Calculated properties

In2O3 (space group Pnma) / RPBE (remark: doubtful: it includes the strain energy of another functional's geometry) / energy relative to the Pbcn structure: 191.1 meV/atom
bridgmanite (MgSiO₃) / rigid-ion Morse (force field) / energy relative to the Pbcn structure: 162.5 meV/atom